First-principles data

amorphous indium gallium zinc oxide with an atomic ratio of In:Ga:Zn = 5:1:6, O vacancy (charge +1; the missing O was bonded to 2 In and 1 Ga; nearest metals Ga at 1.6 Å, In at 2.0 Å, Zn at 3.2 Å, Zn at 3.3 Å and In at 3.3 Å)
functional: HSE06 on r²SCAN geometries
remark: not checked against measurements; a learned potential made the glass; this form is never the stable one in HSE06
second-moment width √M_2 of the full In, Ga and H ESR hyperfine envelope: 170.0 mT
RMS field spread σ_B of the whole In, Ga and H EPR hyperfine pattern about its center of gravity (largest single-nucleus contribution excluded): 27.5 mT
spin-density participation ratio normalised to a cell of about 160 atoms: 0.052

InP (indium phosphide) in F4̄3m, (111) intrinsic stacking fault, biaxially compressed by 2% in the plane
functional: LDA on r²SCAN geometries
potential energy offset for electrons across the fault, cation-face side minus anion-face side: 0.003 eV

rhombohedral barium titanate, Fᵢ
functional: r²SCAN with HSE06 band edges
remark: a lower state may be missing
lower end of the stable charge-state range: -1 e

F/a-Al₂O₃ at 7.2 F atoms nm⁻², Cl atom (bonded to Ti; Cl-Ti 2.17 Å) of intact adsorbed TiCl4, coverage = 0.90/nm2
functional: PBEsol ΔSCF on r²SCAN+rVV10 geometries
remark: not checked against measurements; one small patch, and a learned potential made the glass; the surface is metastable, as it has a lower form; partly dissociated, with a bond stretched by over 18%; a bond of the surface opens
Cl 2p3/2 core-level shift with respect to Ti-bound Cl in gaseous TiCl₄: -0.87 eV

barium-doped Hf₀.₅Zr₀.₅O₂ in the polar Pca2_1 phase, Ba on 6.25% of cation sites with compensating V_O on 3.12% of O sites, coherently strained (111) film, +2% biaxial, disorder represented by one Hf₁₅Zr₁₅Ba₂O₆₂ quasirandom cell, single ferroelectric domain, 1-axis long, 3-axis parallel to the fluorite-referenced polarization
functional: r²SCAN+rVV10
remark: the polar phase is strongly distorted; functionals disagree widely
clamped-ion piezoelectric constant e33: 0.41 C/m2
ionic contribution to the piezoelectric coefficient e33: -1.88 C/m2

ZnTe (zinc telluride), As_Te
functional: r²SCAN+rVV10
Bader charge of the As atom in charge state -1: -0.79 e

aqueous conversion of [In(C9H6NO)(H2O)4]²⁺ (octahedral, singlet, ligand bound by 1 phenolic O and 1 ring N) to [In(C9H7NO)(OH)(H2O)4]²⁺ (octahedral, singlet, ligand bound by 1 phenolic O, protonated at ring N), balanced by liquid water; ligand, in any protonation state: 8-hydroxyquinolinate
functional: PBE0-D3(BJ)/SMD//B3LYP-D4 with no outer waters
remark: not checked against measurements; a structure keeps a stray imaginary mode
ΔG° at 25 °C: 32.1 kJ/mol

GaN (gallium nitride), P_N-P_N associate, charge state 0
functional: DFT-r2SCAN
Bader partial charge q on one nitrogen atom lying 4.9 Å from the defect center: -1.61 e